Simulation summary

With SevenNet-l3i5 (machine-learned potential), we obtain for SnMg3SeTe3 (Pmm2) (remark: doubtful: the cell is unstable against strain in DFT) a bulk modulus B_0 of 31 GPa.

With PBEsol+D3(BJ), we obtain for magnesium selenide (MgSe2) (C2/m, no. 12) (remark: doubtful: it includes the strain energy of another functional's geometry) an enthalpy of formation of -0.71 eV atom⁻¹.

Calculations on magnesium cadmium mercury telluride (MgCdHg4Te6) (P3m1, no. 156) (+1.5% isotropic strain within the (0001) plane) with PET-OMat-S (machine-learned potential) yield a V/N of 37.2 Å^3/atom.

Calculations on hafnium sulfide (HfS) (F-43m, no. 216) with DFT-r2SCAN yield a D_calc of 7.744 g/cm3, a ⟨d_NN⟩ of 2.448 Å, a cell length a of 5.652 Å and a shortest interatomic distance involving Hf of 2.448 Å.

Calculations on Sc2AsSe (C2/m, no. 12) with DFT-PBEsol yield a density of states N(E) averaged over approximately E_F ± 0.4 eV of 0.417 states/eV per atom.

With DFT-PBEsol, we obtain for MgHfN2 (R-3m) (on the lattice of MgTiN2) a theoretical minimum direct energy gap of 1.769 eV.

With DFT-PBEsol, we obtain for ilmenite-type ZnSiO3 a lowest optical phonon frequency at Γ (imaginary shown as negative) of 141.2 cm⁻¹.

With DFT-r2SCAN, we obtain for Cs2PbCl2At2 (I4/mmm, no. 139) (at 3 gigapascals) a cell length a of 5.504 Å, a cell length c of 18.32 Å, a D_calc of 5.767 g/cm3, a ⟨d_NN⟩ of 3.119 Å, a minimum first-shell distance around Cs of 3.570 Å and a maximum distance from Cs to its first-shell neighbors of 4.005 Å.

Calculations on BeCu2GeSe2S2 (C2, no. 5) with SOGGA yield a V/N of 18.1 Å^3/atom.

With rev-vdW-DF2, we obtain for gold gallium antimonide (Au2GaSb) (R3m, no. 160) a V/N of 21.6 Å^3/atom.

Calculations on wurtzite InP (uniaxial strain ε = +1.5% along [1-100]) with DFT-PBEsol yield an energy difference ΔE with respect to the unstrained lattice of 1.538 meV/atom and a σ_uniaxial (tensile > 0) of 1.325 GPa.

Calculations on InGaAs2 (Pmc21) with DFT (LDA) yield a V/N of 24.8 Å^3/atom.